When TlSmTe2 in R-3m is calculated with r²SCANh, the D_calc is 7.03 g/cm³ and the energy above the convex hull of competing phases is -67 meV atom⁻¹. As measured, it has a density of 7.08 g/cm³ (α-NaFeO2 type, X-ray density).

We ran r²SCAN+rVV10 on NaPt2Se3 in P63mc and found that its D_calc is 8.10 g/cm³, its energy above the convex hull of competing phases is -14 meV atom⁻¹ and its E_coh per atom is 4.20 eV per atom.

When Ca3PdAu in No. 14 is calculated with r²SCAN, the D_calc is 5.17 g/cm³, the energy above the convex hull of competing phases is 28 meV atom⁻¹, the E_coh per atom is 3.41 eV per atom and the total DOS at the Fermi energy is 0.55 per eV per atom.

When CuTi2O5 in No. 15 is calculated with r²SCAN, the D_calc is 4.71 g/cm³, the energy above the convex hull of competing phases is 62 meV atom⁻¹ and the E_coh per atom is 6.06 eV per atom.

When InGa2AlO6 in Pna21 is calculated with PBEsol, the D_calc is 5.81 g/cm³ and the energy above the convex hull of competing phases is 34 meV atom⁻¹.

When Hg2ZnSe3 in No. 44 is calculated with r²SCAN, the D_calc is 7.21 g/cm³, the energy above the convex hull of competing phases is 15 meV atom⁻¹ and the E_coh per atom is 2.10 eV per atom.

When Sr2Ni3 in Cmce is calculated with r²SCAN, the D_calc is 5.82 g/cm³, the energy above the convex hull of competing phases is 92 meV atom⁻¹, the E_coh per atom is 3.47 eV per atom and the total DOS at the Fermi energy is 0.51 per eV per atom.

We ran r²SCAN on Ag2HgSnTeSe3 in No. 8 and found that its D_calc is 6.33 g/cm³, its energy above the convex hull of competing phases is 12 meV atom⁻¹ and its E_coh per atom is 2.67 eV per atom.